1. Al₂Ga₃Y₃O₁₂ garnet, neutral O vacancy: DFT-r2SCAN change of the net moment by a vacancy 0.00 μB
2. Hf₂LuN₂ (space group R-3m, #166), neutral N vacancy: DFT-r2SCAN change of the net moment by a vacancy 0.00 μB
3. Ta₄Cu₅O₁₂ (space group C2/m, #12), neutral O vacancy: DFT-r2SCAN change of the net moment by a vacancy -2.03 μB
4. Yb2AlTaO6 (space group P21/c), neutral Ta vacancy: DFT-r2SCAN change of the net moment by a vacancy 5 μB
5. Li2CdTiTe4 (space group I-42m), neutral Cd vacancy: r2SCAN+rVV10 change of the net moment by a vacancy 1.7 μB
6. Be₂Zn₂₅S₂₆ (space group Imm2, #44), neutral Zn vacancy: DFT-r2SCAN change of the net moment by a vacancy 0.00 μB
7. Na3InV2O8 (space group Pnnm), neutral O vacancy: DFT-r2SCAN change of the net moment by a vacancy 0.00 μB
8. V₃Be₃Li₄O₁₂Cl (space group P-43n, #218), neutral O vacancy: r2SCAN+U change of the net moment by a vacancy 0.00 μB
9. Al₃BN₄ (space group Pmn2₁, #31), neutral B vacancy: DFT-r2SCAN change of the net moment by a vacancy 3 μB
10. AlLuTe₃ (space group Cmc2₁, #36), neutral Te vacancy: HSE06+D3 change of the net moment by a vacancy 0.00 μB
11. Be3AsN (space group Pm-3m), neutral N vacancy: DFT-r2SCAN change of the net moment by a vacancy 0.00 μB
12. InAuZr (space group F-43m, #216), neutral Au vacancy: DFT-r2SCAN change of the net moment by a vacancy 0.00 μB
13. ordered Ba₀.₂Ca₀.₈Te (space group P6₃/mmc, #194), neutral Te vacancy: r2SCAN+rVV10 change of the net moment by a vacancy 0.00 μB
14. D024 Pd₃Th, neutral Pd vacancy: DFT-r2SCAN change of the net moment by a vacancy 0.00 μB
15. NiZnBa₂O₅ (space group Pmc2₁, #26), neutral O vacancy: r2SCAN+U change of the net moment by a vacancy 0.00 μB
16. Hg₂K₁₂AsTe₅ (space group R-3m, #166), neutral Te vacancy: r2SCAN+rVV10 change of the net moment by a vacancy 0.00 μB